First-principles data

formula & symmetry & system & method & remark & substitution energy [eV] \\
\hline
F4Rb2V & I4/mmm & Ba at the Rb position, 1 out of 8 & vdW-DF2 & doubtful: it includes the strain energy of another functional's geometry & 0.40 \\
CoIrMo2 & P4/mmm & Mn at the Co position, 1 out of 8 & HSE06 & - & 1.40 \\
Mo2S8TiW & P3m1 & Nb at the Mo position (site 1 of 2), 1 out of 6 & r2SCAN+D3(BJ) & - & -0.65 \\
CdZnTe2 & C2 & Ag substituting for Cd (site 2 of 3), 1 in 9 & r2SCAN & - & 1.42 \\
Al7P2As5 & Imm2 & Sb substituting for As (site 3 of 3), 1 in 10 & r2SCAN & - & 1.01 \\
In2PAs & Cm & Se substituting for P (site 1 of 4), 1 in 8 & LDA & doubtful: it includes the strain energy of another functional's geometry & 0.03 \\
Ti4Cu2O & Fd-3m & P substituting for O, 1 in 4 & GAM & doubtful: it includes the strain energy of another functional's geometry & 3.82 \\
As2BaRuTa & I-4m2 & Sb at the As position, 1 out of 10 & PBEsol & - & 0.94 \\
1T-NbS2 & P-3m1 & Ge substituting for Nb, 1 in 9 & HSE06+D3(BJ) & - & 2.69 \\
Al4LaNb2 & I4/mmm & Ta at the Nb position, 1 out of 8 & HSE06 & - & 0.17 \\
chalcopyrite GaInSb2 & - & Zn at the In position, 1 out of 8 & LDA & doubtful: it includes the strain energy of another functional's geometry & 0.32 \\
Ca4AuBi3 & P4/mmm & Hg substituting for Au, 1 in 4 & HSE06 & - & 0.31 \\
Al2As4In5N3 & R3m & Sn at the In position (site 5 of 5), 1 out of 15 & r2SCAN+SOC & doubtful: it includes the strain energy of another functional's geometry & 0.40 \\
Nb3Si2 & P4/mbm & Mn at the Nb position (6-fold site), 1 out of 18 & PBEsol & - & 1.41 \\
orthorhombic MgGeN2 & Pna21 & P substituting for N (site 2 of 2), 1 in 16 & PBEsol & - & 2.07 \\
GaPO2S2 & P1 & Te substituting for S (site 1 of 2), 1 in 12 & HSE06 & - & 1.12 \\
rutile O2Sn & P42/mnm & Zn at the Sn position, 1 out of 8 & HSE06 & doubtful: it includes the strain energy of another functional's geometry & 6.23 \\
AlB2-type B2Ti & P6/mmm & Zn at the Ti position, 1 out of 8 & HSE06 & doubtful: it includes the strain energy of another functional's geometry & 5.41 \\
HfNb2S8Zr & C2/m & P at the S position (site 1 of 4), 1 out of 16 & r2SCAN+D3(BJ) & doubtful & 1.58 \\
AlAs3Ga5Sb3 & Cm & Se at the As position (site 3 of 3), 1 out of 9 & HSE06 & doubtful: it includes the strain energy of another functional's geometry & 0.63 \\
Y2C3N6 & P-1 & Ir substituting for Y, 1 in 6 & PBEsol & - & 8.34 \\
Pt2Au2Cu3 & P-1 & In substituting for Au, 1 in 8 & PBEsol & - & -0.54 \\
AlAs4In5Sb2 & P1 & Bi at the Sb position (next to 1 Al and 3 In), 1 out of 4 & optPBE-vdW & doubtful: it includes the strain energy of another functional's geometry & 0.39 \\
MoS8TiV2 & Pmm2 & Pb at the vanadium position (site 2 of 2), 1 out of 4 & HSE06+D3(BJ) & - & 5.99 \\